Calculated properties

Interstitial N (N_{i}) in rock-salt magnesium oxide was studied in r²SCAN with HSE06 band edges (remark: a lower state may be missing; a further charge may be stable; the carriers may be the host's own; a charge may not be stable), where its maximum stable charge state equals 3 e.

Interstitial Na (Na_{i}) in alpha-quartz germania was studied in DD-RSH-CAM (remark: a lower state may be missing; a further charge may be stable; this method missed its lab check), where its maximum stable charge state equals 1 e and its lowest stable defect charge state equals 0.00 e.

Within r²SCAN+rVV10 with HSE06 band edges, Sn on the In site (Sn_{In}) in zinc-blende indium arsenide (F-43m) (remark: this method missed its lab check) is found to have a maximum stable charge state of 1 e and a lowest stable defect charge state of 0.00 e.

Within HSE06, Ge on the In site (Ge_{In}) in cubic indium phosphide (F-43m) (remark: this method missed its lab check) is found to have a maximum stable charge state of 1 e and a lowest stable defect charge state of 0.00 e.

Within HSE06, Cl on Se's site in GeAsSe (Pnna) (remark: this method missed its lab check) is found to have a maximum stable charge state of 1 e and a lowest stable defect charge state of -1 e.

Interstitial Ta (Ta_{i}) in trigonal tellurium (P3121) was studied in r²SCAN+rVV10 with HSE06 band edges (remark: a lower state may be missing; a charge may not be stable; this method missed its lab check), where its maximum stable charge state equals 3 e and its lowest stable defect charge state equals -1 e.

Within DD-RSH-CAM, Zr on the Cd site (Zr_{Cd}) in hawleyite (cadmium sulphide) (remark: a further charge may be stable) is found to have a maximum stable charge state of 2 e and a lowest stable defect charge state of 0.00 e.

Ga on the Al site (Ga_{Al}) in rhombohedral aluminium fluoride was studied in r²SCAN with HSE06 band edges (remark: a further charge may be stable), where its maximum stable charge state equals 0.00 e and its lowest stable defect charge state equals -2 e.

Ag on Ga's site in ZnInGaO4 (R3m) was studied in DD-RSH-CAM (remark: a further charge may be stable), where its maximum stable charge state equals 0.00 e and its lowest stable defect charge state equals -2 e.

Within HSE06, Sb on the Te site (Sb_{Te}) in α-tellurium dioxide (P41212) (remark: not checked against measurements) is found to have a maximum stable charge state of 1 e and a lowest stable defect charge state of -1 e.

Within DD-RSH-CAM, Ni on Ga's site in β-Ga2O3 (C2/m) (on the 4i site with 6 O neighbours at a mean 2.00 Å) (remark: this method missed its lab check) is found to have a maximum stable charge state of 1 e and a lowest stable defect charge state of -1 e.

Interstitial As (As_{i}) in sphalerite zinc selenide was studied in HSE06 (remark: a lower state may be missing; the guest may have taken a host atom's site; a further charge may be stable; this method missed its lab check), where its maximum stable charge state equals 3 e.

Within DD-RSH-CAM, C on the O site (C_{O}) in tetragonal BTO (Wyckoff 2c, CN = 2 (Ti), d_avg = 1.99 Å) (remark: the perfect host is probably unstable at 0 K; a further charge may be stable) is found to have a maximum stable charge state of 4 e and a lowest stable defect charge state of -2 e.

Interstitial K (K_{i}) in zinc-blende aluminum arsenide (F-43m) was studied in DD-RSH-CAM (remark: a lower state may be missing; this method missed its lab check), where its maximum stable charge state equals 1 e and its lowest stable defect charge state equals 0.00 e.

Within r²SCAN with HSE06 band edges, Ag on the C site (Ag_{C}) in 3C-silicon carbide (F-43m) (remark: a further charge may be stable) is found to have a maximum stable charge state of 3 e and a lowest stable defect charge state of 0.00 e.

freestanding 2H-WSe2 monolayer with one W vacancy was studied in dielectric-dependent range-separated hybrid r²SCAN, where its highest stable charge state equals 1 e and its lowest thermodynamically stable charge state equals -2 e.

O on P's site in In4AsP3 (P-43m) (an ordered alloy) was studied in HSE06 (remark: this method missed its lab check), where its maximum stable charge state equals 1 e.

Interstitial B (B_{i}) in sinoite (disilicon dinitride oxide) was studied in r²SCAN with HSE06 band edges (remark: a lower state may be missing), where its maximum stable charge state equals 3 e.

Cr on the Nb site (Cr_{Nb}) in B-niobium(V) oxide was studied in HSE06 (remark: this method missed its lab check), where its maximum stable charge state equals 1 e and its lowest stable defect charge state equals -2 e.

La on the Si site (La_{Si}) in zircon-type ZrSiO4 was studied in DD-RSH-CAM (remark: this method missed its lab check), where its maximum stable charge state equals 3 e and its lowest stable defect charge state equals -1 e.

Within HSE06, Cu on As's site in monoclinic As2Se3 (P21/c) (on the 4e site with 3 Se neighbours at a mean 2.43 Å) (remark: a further charge may be stable; this method missed its lab check) is found to have a maximum stable charge state of 2 e and a lowest stable defect charge state of -2 e.

B on N's site in ScAl7N8 (Cm) (an ordered alloy, on the 2a site with 4 Al neighbours at a mean 1.94 Å) was studied in HSE06 (remark: a further charge may be stable), where its maximum stable charge state equals 4 e and its lowest stable defect charge state equals -2 e.

Within r²SCAN with HSE06 band edges, vanadium on the Zr site in monoclinic zirconium dioxide (remark: this method missed its lab check) is found to have a maximum stable charge state of 1 e and a lowest stable defect charge state of -2 e.

Within DD-RSH-CAM, O on Sb's site in zinc-blende GaSb (F-43m) (remark: this method missed its lab check) is found to have a maximum stable charge state of 1 e.